Within r2SCAN meta-GGA, NdTa7O19 (neodymium heptatantalate) (space group P-6c2) is found to have an electron effective mass in the ab plane of 5.7 m₀ and an electron effective mass along c of 1.2 m₀. Within r2SCAN meta-GGA, Bi4BrNbO8 (space group Pbcn) is found to have an electron effective mass me* along the a direction of 0.25 m₀ and an effective electron mass in the b direction of 0.25 m₀. K2SnTe6U2 (space group C2/m) was studied in r2SCAN+rVV10, where its electron effective mass me* along the a direction equals 0.98 m₀. Within r2SCAN+rVV10, CsRbTlBr3 (space group P21/m) is found to have an effective electron mass in the b direction of 0.66 m₀ and an electron effective mass me* along the a direction of 12 m₀. Within r2SCAN meta-GGA, KNb5O13 (space group Pbcm) is found to have an electron effective mass along c of 1.3 m₀, an effective electron mass in the b direction of 2.6 m₀ and an electron effective mass me* along the a direction of 9.7 m₀. Within r2SCAN+rVV10, C9H4N3OSTl (space group P21/c) is found to have an effective electron mass in the b direction of 2.4 m₀, an electron effective mass along a direction 3° from the reciprocal axis c* of 6.9 m₀ and an effective mass mn* for electrons 3° away from the a axis of 45 m₀. Within r2SCAN+rVV10, RbGaAl2Cl8 (space group R-3) is found to have an electron effective mass in the ab plane of 0.66 m₀ and an electron effective mass along c of 1.1 m₀. Within r2SCAN+rVV10, BaCl8H2Sn (space group P-1) is found to have an electron effective mass along a direction 15° from [10−1] of 0.64 m₀, an electron effective mass at 25° from the normal to the ac plane of 1.0 m₀ and an electron effective mass along a direction 17° from [111] of 2.0 m₀. Within r2SCAN+rVV10, AsBaKS4 (space group P21/m) is found to have an effective electron mass in the b direction of 0.50 m₀, an electron effective mass along a direction 3° from [10−1] of 1.2 m₀ and an electron effective mass along a direction 20° from [101] of 2.7 m₀. Within r2SCAN+rVV10, C14H14N4 (space group P-1) is found to have a me* (20° from a*) of 3.7 m₀, an electron effective mass along a direction 10° from [011] of 5.3 m₀ and an electron effective mass along a direction 24° from [01−1] of 22 m₀. Within r2SCAN meta-GGA, Ag3Bi3S8Ti (space group R-3m) is found to have an electron effective mass in the ab plane of 1.9 m₀ and an electron effective mass along c of 2.9 m₀. C3Ca3Se (space group P3m1) was studied in r2SCAN meta-GGA, where its electron effective mass in the ab plane equals 1.4 m₀ and its electron effective mass along c equals 1.4 m₀. Within r2SCAN+U, Cl6CrLi3 (space group R-3) is found to have an electron effective mass in the ab plane of 7.3 m₀ and an electron effective mass along c of 12 m₀. Within r2SCAN meta-GGA, BiHMgSr (space group P4/nmm) is found to have an electron effective mass in the ab plane of 0.39 m₀ and an electron effective mass along c of 0.29 m₀. Li7N2H (space group R-3m) was studied in r2SCAN meta-GGA, where its electron effective mass in the ab plane equals 0.44 m₀ and its electron effective mass along c equals 0.51 m₀. Within r2SCAN meta-GGA, BiO3Y (space group Pnma) is found to have an electron effective mass me* along the a direction of 0.49 m₀, an effective electron mass in the b direction of 1.4 m₀ and an electron effective mass along c of 1.4 m₀.